Calculated properties

1. hcp Ru (P63/mmc), (10-10) surface, 14.0 Å film: PBEsol surface energy 3.40 J m-2
2. (010)-oriented monoclinic ordered In0.25Ga0.75As surface (Cm, monoclinic), slab thickness = 6.2 Å: PBE electron affinity χ 4.35 eV
3. Bi2Sb2Se3S3 (Cm), sheet, 2 layers: WC (remark: doubtful) E_vac − E_VBM 5.71 eV
4. As2Se3, sulfur incorporated on the selenium sublattice (site 3 of 3) in a sheet, substitution level 1/18: HSE06 calculated max. energy gap near EF 1.151 eV, calculated energy separation between the highest filled and lowest empty states 1.151 eV
5. (11-20)-oriented trigonal GaAlNP surface (P3m1, trigonal), slab thickness = 3.5 Å: LDA (remark: doubtful: it includes the strain energy of another functional's geometry) surface energy 0.59 J m-2
6. In2BAs3 (P3m1): PBEsol volume 23.2 Å³/atom
7. tetragonal Zr2CN (P4/mmm, tetragonal), boron incorporated on the nitrogen sublattice, substitution level 1/8: PBE mean density of states in a window of roughly ±0.4 eV centred on EF 0.223 states/eV per atom
8. (10-10)-oriented trigonal PtCdAl2 surface (P-3m1, trigonal), slab thickness = 3.6 Å: PBE electron work function 3.22 eV
9. cubic Li4ClF3 (Pm-3m, cubic): r2SCAN+D3(BJ)-ATM maximum zone-centre vibrational frequency of the computational cell 654.8 cm⁻¹
10. C11b NbSi2, neutral vacant niobium site, 27 atoms per supercell: LDA mean density of states in a window of roughly ±0.4 eV centred on EF 0.446 states/eV per atom
11. Cs2CaHgF6 (Fm-3m): WC E_f -2.73 eV/atom
12. orthorhombic Zn3STe2 (C222, orthorhombic): PBEsol volume 24.8 Å³/atom
13. trigonal Ba2PbTi3O9 (P3m1, trigonal): HSE06 (remark: doubtful: it includes the strain energy of another functional's geometry) formation energy referenced to the R3m phases of BaTiO3 and PbTiO3 4.836 meV atom⁻¹
14. ZrNi, (010) film, ~10 Å thick, outermost Zr replaced by Hf: PBE mean density of states in a window of roughly ±0.2 eV centred on EF 0.884 states/eV per atom
15. hexagonal Ru3Ni (P-6m2, hexagonal), neutral ruthenium-on-nickel antisite defect, biaxially strained by +1% in the (0001) plane, cell of 36 atoms: PBE mean density of states in a window of roughly ±0.4 eV centred on EF 1.071 states/eV per atom
16. 2H-TaS2 (P63/mmc), sheet, 1 layer: PET-OMat-S (machine-learned potential) (remark: doubtful: it includes the strain energy of another functional's geometry) E_f -1.06 eV/atom
17. β-GaS, sheet, 4-layer: revPBE+D3(BJ) electron affinity χ 3.78 eV
18. monoclinic Si2GeN4 (P21/m, monoclinic), oxygen incorporated on the nitrogen sublattice (site 2 of 4), substitution level 1/16: r2SCAN (remark: doubtful: it includes the strain energy of another functional's geometry) energy of substitution -0.04 eV
19. (001)-oriented CsGaS2-mC16 surface, slab thickness = 11.0 Å: HSE06@PBE electron affinity χ 2.23 eV
20. tetragonal NaKHCl (I-4m2, tetragonal): r2SCAN E_f -1.14 eV/atom
21. zinc-blende ScN (F-43m, cubic), cadmium incorporated on the scandium sublattice, substitution level 1/16: r2SCAN net spin magnetisation per cell 1 Bohr magnetons, maximum atom-resolved spin moment 0.137 Bohr magnetons
22. Rh (Fm-3m), (001) surface, 11.5 Å film: PW91 electron work function 5.11 eV [observed: Rh (Fm-3m): work function = 4.9 eV (polycrystal, Richardson fit with A = 100, thermionic emission)]
23. AgCuAl2, (110) film, roughly 8 angstroms thick: LDA electron work function 4.56 eV
24. (0001)-oriented trigonal SnO2 surface (P3221, trigonal), slab thickness = 8.3 Å: HSE06 E_vac − E_VBM 8.56 eV [observed: SnO2 (P42/mnm): ionisation energy = 8.6 eV]